Compound, Space group, System, Functional, Remark, Result
ordered Si0.5Ge0.25Sn0.25, No. 156, "+1.6% uniaxial strain along [11-20], other dimensions held", GGA-PBEsol, -, DOS near E_F (about ±0.2 eV) 0.063 states/eV per atom; E_strain 2.167 meV atom⁻¹; uniaxial stress (tension positive) 1.932 GPa
LaRhGe3, No. 107, -, AM05, -, DOS near E_F (about ±0.2 eV) 0.338 states/eV per atom
Lu2VCrO6, No. 123, on the lattice of Pr2VCrO6, GGA-PBE, -, DOS near E_F (about ±0.2 eV) 0.335 states/eV per atom; spin polarisation near the Fermi level 62.18 %; largest atomic spin magnetic moment 2.653 Bohr magnetons
HfWS3Se, No. 156, on the lattice of HfZrS3Se, rev-vdW-DF2, -, DOS near E_F (about ±0.2 eV) 0.309 states/eV per atom
SnTiN2, No. 166, at 10 GPa, GGA-PBE, -, DOS near E_F (about ±0.2 eV) 0.172 states/eV per atom; mean magnitude of the group velocity on the Fermi surface 2.733 10⁵ m/s
copper indium oxide, No. 160, +1.5% uniaxial strain along [11-20], GGA-PBE, -, DOS near E_F (about ±0.2 eV) 0.234 states/eV per atom; mean magnitude of the group velocity on the Fermi surface 1.499 10⁵ m/s; E_strain -1.807 meV atom⁻¹; uniaxial stress (tension positive) -1.281 GPa
LaSc, No. 123, -2% biaxial strain in the (001) plane, optB88-vdW, -, DOS near E_F (about ±0.2 eV) 1.155 states/eV per atom; mean magnitude of the group velocity on the Fermi surface 3.773 10⁵ m/s; E_strain 2.936 meV atom⁻¹; mean biaxial stress (tension positive) -0.788 GPa
In2NSb, No. 8, -3.6% uniaxial strain along [100], GGA-PBE, "doubtful: the average over energy may be far from the value at the Fermi level itself, and can even change the other way", DOS near E_F (about ±0.2 eV) 0.167 states/eV per atom
AlNb2AsS4, P-3m1, -, GGA-PBEsol, doubtful, DOS near E_F (about ±0.2 eV) 0.184 states/eV per atom
Pt2Sn3, P63/mmc, -, GGA-PBE, -, DOS near E_F (about ±0.2 eV) 0.330 states/eV per atom
Ta2Co, No. 140, -2% biaxial strain in the (001) plane, GGA-PBE, -, DOS near E_F (about ±0.2 eV) 0.852 states/eV per atom; E_strain 17.25 meV atom⁻¹; mean biaxial stress (tension positive) -8.956 GPa
Nb3W3PtAl, No. 146, -, revPBE, -, DOS near E_F (about ±0.2 eV) 1.246 states/eV per atom